Computed values

α-cristobalite SiO2(101) surface with 4.9 single silanol groups per nm², P atom (in a molecule with no bond to the surface; bonded to 3 O and C) of intact adsorbed BuPO3H2, surface coverage 0.61 nm⁻² | PBEsol ΔSCF on r2SCAN+rVV10 geometries (remark: its lab check passed, but had no case like this) | P 2p3/2 BE (vs. E_vac of the adsorbate-free surface, one-point calibration to experiment) 138.96 eV
amorphous 2:1:2 indium-gallium-zinc oxide, O atom (bonded to 1 In, 2 Ga and 1 Zn; 2.80 Å from the defect) at an O vacancy holding one H (charge +1; as H on metal; the missing O was bonded to 2 Ga and 1 Zn; nearest metals Ga at 1.8 Å, Zn at 2.1 Å, Ga at 2.3 Å, Zn at 2.9 Å and In at 3.2 Å) | r²SCAN (remark: such values missed their lab check; a learned potential made the glass) | C_Q(¹⁷O) 3.05 MHz | electric field gradient asymmetry parameter 0.35
amorphous In-Ga oxide (In:Ga = 1:1), O atom (bonded to 1 In and 2 Ga at 1.83 to 2.10 Å), defect-free, quenched sample 4 | r²SCAN (remark: such values missed their lab check; a learned potential made the glass) | C_Q(¹⁷O) 6.33 MHz | electric field gradient asymmetry parameter 0.47
gaseous Mo(nPr)F5 | PBE0-D3(BJ) | magnitude of the dipole moment 3.24 D | ε_HOMO -8.92 eV | calculated H-L gap 4.39 eV | zero-point vibrational energy (ZPVE) 279.9 kJ/mol | standard molar entropy at 298 K 444 J/(mol K) | harmonic wavenumber of the most intense infrared absorption 726 cm-1
gaseous BrNO⁺, doublet, cation of: nitrosyl bromide | ωB97X-D3(BJ) | ZPE correction 0.175 eV
aqueous conversion of [Y(OH)4(H2O)2]⁻ (distorted octahedral, singlet) to [Y(OH)4]⁻ (tetrahedral, singlet), water in the balanced reaction taken as liquid | LC-ωPBE-D3(BJ)/SMD//B3LYP-D4 with no outer waters (remark: not checked against measurements) | standard-state Gibbs free energy change (25 °C) -14.7 kJ/mol
amorphous InGaZnO4, Ga atom (bonded to 5 O; 3.56 Å from the defect) at an O vacancy holding two H (charge 0; as two H on metals; the missing O was bonded to 2 In and 1 Ga; nearest metals In at 2.0 Å, Ga at 2.0 Å, In at 2.9 Å, Ga at 3.6 Å and Ga at 3.9 Å) | HSE06 on r2SCAN geometries (remark: such values missed their lab check; a learned potential made the glass; includes a lasting rearrangement of the glass; the sign means little, as η is near 1) | ⁷¹Ga quadrupole coupling constant (C_Q) -21.2 MHz
monoclinic Ga2O3, Mn_Ga defect, Ga site, CN = 6 (O), d_avg = 2.00 Å, M = 3 μB (q = +1), 4 μB (q = 0) | DD-r2SCAN (remark: such barriers missed their lab check, and real ones can be far lower) | Marcus barrier for conduction-band electron capture by the +1 charge state 0.53 eV